{"formula": "PtBa8Si2O14", "sg": "C2/m", "xc": "r2SCAN shifted to the HSE06 gap", "nb(589 nm)": 1.91, "refractive index (589 nm, 14° from c)": 1.96, "index of refraction at 35° to the a-axis for a wavelength of 589 nm": 1.99}
{"formula": "ZnZr8", "sg": "I4/mmm", "xc": "r²SCAN", "⟨q_Bader⟩(Zr) [e]": 0.17, "⟨q_Bader⟩(Zn) [e]": -1.28}
{"formula": "Ir2Rh3La2B4", "sg": "Fmmm", "xc": "r²SCAN", "ρλ along the worst axis [×10⁻¹⁶ Ω m²]": 39.7}
{"formula": "HfCe2Rb3Se6", "sg": "C2/m", "xc": "r2SCAN+rVV10", "absolute local spin moment on Ce including SOC [μ_B]": 1.09, "absolute local spin moment on Hf including SOC [μ_B]": 0.17}
{"formula": "TiRh", "sg": "Cmcm", "xc": "r²SCAN", "electronic density of states at the Fermi level N(EF) [per eV per atom]": 0.49}
{"formula": "AlNiSc", "sg": "Pnma", "xc": "r²SCAN", "ρλ along the worst axis [×10⁻¹⁶ Ω m²]": 23.9}
{"formula": "LuPO4", "sg": "I41/a", "xc": "r2SCAN shifted to the HSE06 gap", "refractive index extrapolated to infinite wavelength": 1.82, "electronic part of the relative permittivity (εel)": 3.32, "n at 589 nm": 1.84, "long-wavelength refractive-index anisotropy": 0.014, "birefringence at 589 nm": 0.015, "Abbe's number": 77, "lab value": "LuPO4 (I41/amd): refractive index = 1.855 (at 589 nm, along c)"}
{"formula": "Al4CoEu2Ge2", "sg": "I4/mmm", "xc": "r²SCAN", "Vzz at the Ge nucleus [×10²¹ V/m²]": 0.87, "asymmetry parameter of the electric field gradient at Ge": 0.00, "unsigned quadrupole coupling constant (QCC) of Ge [MHz]": 4.11, "highest NQR transition frequency for Ge [MHz]": 0.685}